First-principles data

the aqueous equilibrium [FeCl(H2O)5]²⁺ ⇌ [FeCl(OH)(H2O)4]⁺ + H⁺
functional: ωB97M-V/C-PCM//B3LYP-D4 with no outer waters and a literature proton hydration energy
remark: the same calculation in ωB97M-V/SMD missed its lab check
pKa at 25 °C: -9.2

the aqueous equilibrium [Ce(C2O4)(H2O)6]⁺ ⇌ [Ce(C2O4)(OH)(H2O)4] + H2O + H⁺, ligand, in any protonation state: oxalate
functional: r2SCAN-D4/SMD//B3LYP-D4 with no outer waters and a literature proton hydration energy
remark: the same calculation in ωB97M-V/SMD missed its lab check; the method's mean absolute error on like measurements is 4.0 log units; a structure keeps a stray imaginary mode; Ce's f orbital was held fixed, which can move it by several kJ/mol
pKa at 25 °C: 9.1

the aqueous equilibrium [Ce(H2PO4)(H2O)8]³⁺ ⇌ [Ce(H2PO4)(OH)(H2O)6]²⁺ + H2O + H⁺, ligand, in any protonation state: phosphate
functional: ωB97M-V/C-PCM//B3LYP-D4 with no outer waters and a literature proton hydration energy
remark: the same calculation in ωB97M-V/SMD missed its lab check
pKa at 25 °C: -10.2

aqueous deprotonation C7H4NO4⁻ → C7H3NO4²⁻ + H⁺, ligand, in any protonation state: dipicolinate
functional: ωB97M-V/SMD//B3LYP-D4 with 12 explicit outer waters plus a DLPNO-CCSD(T) correction found without them
remark: the method's mean absolute error on like measurements is 1.0 log units; a structure keeps a stray imaginary mode
pKa at 25 °C: 5.7

the aqueous equilibrium [Ga(C2H6O7P2)(H2O)4]⁺ ⇌ [Ga(C2H6O7P2)(OH)(H2O)3] + H⁺, ligand, in any protonation state: 1-hydroxyethane-1,1-diphosphonate
functional: PBE0-D3(BJ)/SMD//B3LYP-D4 with 12 explicit outer waters
remark: the same calculation in ωB97M-V/SMD missed its lab check; the method's mean absolute error on like measurements is 2.2 log units
pKa at 25 °C: 4.2

ionization equilibrium [Al(C2O4)(H2O)4]⁺ ⇌ H⁺ + [Al(C2O4)(OH)(H2O)3] in aqueous media, ligand, in any protonation state: oxalate
functional: ωB97M-V/SMD//B3LYP-D4 with 12 explicit outer waters plus a DLPNO-CCSD(T) correction found without them
remark: the same calculation in ωB97M-V/SMD missed its lab check; the method's mean absolute error on like measurements is 1.9 log units
pKa at 25 °C: 8.6

aqueous-phase reaction PbCl2(H2O) + H2O → PbCl2(OH)(H2O)⁻ + H⁺
functional: PBE0-D3(BJ)/SMD//B3LYP-D4 with 12 explicit outer waters
remark: the same calculation in ωB97M-V/SMD missed its lab check; the method's mean absolute error on like measurements is 2.2 log units
pKa at 25 °C: 7.5

the aqueous equilibrium [Mn(OH)2(H2O)4]⁺ ⇌ [Mn(OH)3(H2O)3] + H⁺
functional: ωB97M-V/C-PCM//B3LYP-D4 with no outer waters and a literature proton hydration energy
remark: the same calculation in ωB97M-V/SMD missed its lab check
pKa at 25 °C: 2.5

loss of H⁺ from [Ir(OH)5(H2O)]⁻ to give [Ir(OH)6]²⁻ in aqueous solution
functional: ωB97M-V/SMD//B3LYP-D4 with 12 explicit outer waters
remark: this method missed its lab check; the method's mean absolute error on like measurements is 1.6 log units
pKa at 25 °C: 8.2
standard Gibbs energy of reaction at 25 °C: 46.7 kJ/mol

aqueous-phase deprotonation step [Ag(OH)(H2O)] → [Ag(OH)2]⁻ + H⁺
functional: LC-ωPBE-D3(BJ)/SMD//B3LYP-D4 with no outer waters and a literature proton hydration energy
remark: the same calculation in ωB97M-V/SMD missed its lab check; the method's mean absolute error on like measurements is 4.1 log units
pKa at 25 °C: 14.0

acid dissociation [AlCl(H2O)5]²⁺ ⇌ [AlCl(OH)(H2O)4]⁺ + H⁺ in water
functional: LC-ωPBE-D3(BJ)/SMD//B3LYP-D4 with no outer waters and a literature proton hydration energy
remark: the same calculation in ωB97M-V/SMD missed its lab check; the method's mean absolute error on like measurements is 4.1 log units
pKa at 25 °C: 1.2

deprotonation of aqueous [Mn(H2O)6]³⁺ to give [Mn(OH)(H2O)5]²⁺ and H⁺
functional: PBE0-D3(BJ)/SMD//B3LYP-D4 with 12 explicit outer waters
remark: the same calculation in ωB97M-V/SMD missed its lab check; the method's mean absolute error on like measurements is 2.2 log units; a structure keeps a stray imaginary mode
pKa at 25 °C: -2.9

the aqueous equilibrium [Pd(H2O)4]²⁺ ⇌ [Pd(OH)(H2O)3]⁺ + H⁺
functional: ωB97M-V/C-PCM//B3LYP-D4 with no outer waters and a literature proton hydration energy
remark: the same calculation in ωB97M-V/SMD missed its lab check
pKa at 25 °C: -7.2

acid dissociation [Al(NO3)(H2O)5]²⁺ ⇌ [Al(NO3)(OH)(H2O)4]⁺ + H⁺ in water, ligand, in any protonation state: nitrate
functional: LC-ωPBE-D3(BJ)/SMD//B3LYP-D4 with no outer waters and a literature proton hydration energy
remark: the same calculation in ωB97M-V/SMD missed its lab check; the method's mean absolute error on like measurements is 4.1 log units
pKa at 25 °C: 0.3

acid dissociation [Al(C2H6O7P2)(H2O)5]⁺(aq) ⇌ [Al(C2H5O7P2)(H2O)4](aq) + H2O + H⁺(aq), ligand, in any protonation state: 1-hydroxyethane-1,1-diphosphonate
functional: PBE0-D3(BJ)/SMD//B3LYP-D4 with 12 explicit outer waters
remark: the same calculation in ωB97M-V/SMD missed its lab check; the method's mean absolute error on like measurements is 2.2 log units
pKa at 25 °C: -1.2

dissociation C7H5NO4 ⇌ C7H4NO4⁻ + H⁺ in water, ligand, in any protonation state: dipicolinate
functional: PBE0-D3(BJ)/SMD//B3LYP-D4 with 12 explicit outer waters
remark: the method's mean absolute error on like measurements is 1.6 log units
pKa at 25 °C: 0.1

aqueous-phase deprotonation step [WOF3(OH)(H2O)] → [WO2F3(H2O)]⁻ + H⁺
functional: ωB97M-V/SMD//B3LYP-D4 with 12 explicit outer waters plus a DLPNO-CCSD(T) correction found without them
remark: the same calculation in ωB97M-V/SMD missed its lab check; the method's mean absolute error on like measurements is 1.9 log units
pKa at 25 °C: -2.6

ionization equilibrium [Fe(OH)(H2O)5]⁺ ⇌ H⁺ + [Fe(OH)2(H2O)4] in aqueous media
functional: ωB97M-V/SMD//B3LYP-D4 with 12 explicit outer waters
remark: this method missed its lab check; the method's mean absolute error on like measurements is 1.6 log units
pKa at 25 °C: 10.0
standard Gibbs energy of reaction at 25 °C: 57.2 kJ/mol

aqueous-phase deprotonation step [Ge(C2O4)(OH)2(H2O)2] → [Ge(C2O4)(OH)3(H2O)]⁻ + H⁺, ligand, in any protonation state: oxalate
functional: PBE0-D3(BJ)/SMD//B3LYP-D4 with 12 explicit outer waters
remark: the same calculation in ωB97M-V/SMD missed its lab check; the method's mean absolute error on like measurements is 2.2 log units
pKa at 25 °C: 1.0

the aqueous equilibrium C10H16N2O8 ⇌ C10H15N2O8⁻ + H⁺, ligand, in any protonation state: ethylenediaminetetraacetate
functional: PBE0-D3(BJ)/SMD//B3LYP-D4 with 12 explicit outer waters
remark: the method's mean absolute error on like measurements is 1.6 log units
pKa at 25 °C: 0.2

acid dissociation [Cr(OH)(H2O)5]²⁺ ⇌ [Cr(OH)2(H2O)4]⁺ + H⁺ in water
functional: ωB97M-V/C-PCM//B3LYP-D4 with no outer waters and a literature proton hydration energy
remark: the same calculation in ωB97M-V/SMD missed its lab check
pKa at 25 °C: -3.9

the aqueous equilibrium [VO2(H3PO4)(H2O)3]⁺ ⇌ [VO2(H2PO4)(H2O)3] + H⁺, ligand, in any protonation state: phosphate
functional: ωB97M-V/SMD//B3LYP-D4 with 12 explicit outer waters plus a DLPNO-CCSD(T) correction found without them
remark: the same calculation in ωB97M-V/SMD missed its lab check; the method's mean absolute error on like measurements is 1.9 log units; a species often fell apart among outer waters
pKa at 25 °C: -2.9

aqueous-phase deprotonation step [In(C6H5O7)(H2O)3] → [In(C6H5O7)(OH)(H2O)2]⁻ + H⁺, ligand, in any protonation state: citrate
functional: r2SCAN-D4/SMD//B3LYP-D4 with no outer waters and a literature proton hydration energy
remark: the same calculation in ωB97M-V/SMD missed its lab check; the method's mean absolute error on like measurements is 4.0 log units
pKa at 25 °C: 4.5

aqueous deprotonation C2H3O3⁻ → C2H2O3²⁻ + H⁺, ligand, in any protonation state: glycolate
functional: ωB97M-V/C-PCM//B3LYP-D4 with no outer waters and a literature proton hydration energy
remark: the same calculation in ωB97M-V/SMD missed its lab check
pKa at 25 °C: 32.9